First-principles data

Cs2CeCl6 (space group P-3m1), (0001) surface, 6.0 Å film; DFT-PBEsol; electron affinity: 5.12 eV
ClIPdSe (space group P1̄, triclinic), free-standing 2D crystal, 1 ML; HSEsol; electron affinity: 4.48 eV
GaAlSe3, sheet; DFT-PBEsol; electron affinity: 4.39 eV
IS₂SbSr (space group P2₁/m, monoclinic), (110) facet, film thickness 4.2 Å; DFT-PBEsol; electron affinity: 3.68 eV
Li₂Na₂PbSb₂ (space group R3̄m, rhombohedral), (0001) facet, film thickness 8.4 Å; DFT-PBEsol; electron affinity: 1.96 eV
CaP4 (space group P21/c), (010) surface, 5.2 Å film; DFT-r2SCAN; electron affinity: 4.60 eV
BeZnTe2 (space group I-42d), (110) surface, 8.3 Å film; DFT-r2SCAN; electron affinity: 3.13 eV
Mo₂RuTe₄ (space group P1̄, triclinic), (100) facet, film thickness 13.8 Å; LAK; electron affinity: 4.28 eV